Simulation summary

r2SCAN+rVV10//rev-vdW-DF2 gives N(CH3)3 on Ru(0001) (1.02 nm² cell) (remark: at best metastable in rev-vdW-DF2) a mean adsorption energy per adsorbate (negative if bound) (3.9 per nm²) of -0.89 eV.

optB88-vdW//rev-vdW-DF2 gives the (100) facet of TiN, N/Ti-terminated, with adsorbed NO (1.07 nm² cell) (remark: not checked against measurements) a mean adsorption energy per adsorbate (negative if bound) (16.8 per nm²) of -1.33 eV.

rev-vdW-DF2 predicts that the (0001) facet of Ti5Si3, Si/Ti-terminated, with adsorbed CH3 (1.44 nm² cell) (remark: not checked against measurements; the surface itself rearranges; at best metastable in rev-vdW-DF2) has a mean adsorption energy per adsorbate (negative if bound) (11.1 per nm²) of -1.64 eV.

r2SCAN+rVV10//rev-vdW-DF2 gives an adlayer of CO on Co/Si-terminated CoSi(100) (1.17 nm² cell) (remark: not checked against measurements; the slab's lower magnetic state isn't used) a mean adsorption energy per adsorbate (negative if bound) (11.9 per nm²) of -1.20 eV.

optB88-vdW//rev-vdW-DF2 gives an adlayer of NH3 on Al/Sc-terminated Al3Sc(111) (1.16 nm² cell) (remark: not checked against measurements) a mean adsorption energy per adsorbate (negative if bound) (0.9 per nm²) of -1.04 eV, a mean adsorption energy per adsorbate (negative if bound) (3.4 per nm²) of -0.91 eV, a mean adsorption energy per adsorbate (negative if bound) (4.3 per nm²) of -0.75 eV and a mean adsorption energy per adsorbate (negative if bound) (5.2 per nm²) of -0.63 eV.

rev-vdW-DF2 gives PF3 on Pt(111) (1.29 nm² cell) (remark: a forced packing, past saturation) a mean adsorption energy per adsorbate (negative if bound) (6.2 per nm²) of -1.15 eV and a mean adsorption energy per adsorbate (negative if bound) (7.0 per nm²) of -0.86 eV.

r2SCAN+rVV10//rev-vdW-DF2 gives an adlayer of cod on Ir(111) (1.61 nm² cell, cod: 1,5-cyclooctadiene) (remark: not checked against measurements) a mean adsorption energy per adsorbate (negative if bound) (0.6 per nm²) of -2.59 eV, a mean adsorption energy per adsorbate (negative if bound) (1.2 per nm²) of -2.47 eV, a mean adsorption energy per adsorbate (negative if bound) (1.9 per nm²) of -2.40 eV, a mean adsorption energy per adsorbate (negative if bound) (2.5 per nm²) of -2.16 eV and a mean adsorption energy per adsorbate (negative if bound) (3.1 per nm²) of -2.09 eV.

rev-vdW-DF2 predicts that an adlayer of C6H6 on Al-terminated γ-TiAl(110) (1.37 nm² cell) (remark: not checked against measurements; at best metastable in rev-vdW-DF2; a forced packing, past saturation) has a mean adsorption energy per adsorbate (negative if bound) (4.4 per nm²) of 1.22 eV.